{"formula": "thermally activated ALD of PtSi using Pt(CH3COCHCOCH3)2/SiH₂Cl₂ cycles on PtSi(011) terminated by silicon (cell edges b < a < c)", "case": "doses: 10 Pa for 2 s then 100 Pa for 10 s, with 5 s purges, acac: acetylacetonate", "xc": "a mean-field microkinetic model on rev-vdW-DF2 (worse than guessing on published processes)", "remark": "this model missed its lab check; the model has no sink for the precursor's carbon, so any that stays limits growth; some by-products' volatility is assumed; saturation is unsure, as dense layers rebuild the surface; no growth of PtSi, with solid SiO2 favoured; that may be false, as this functional puts deposition too far uphill; not yet steady", "net per-cycle Pt growth at 300 °C [atoms/nm²]": 0.00, "net per-cycle Si growth at 300 °C [atoms/nm²]": 0.00, "net per-cycle Pt growth at 400 °C [atoms/nm²]": 0.033, "net per-cycle Si growth at 400 °C [atoms/nm²]": 0.033}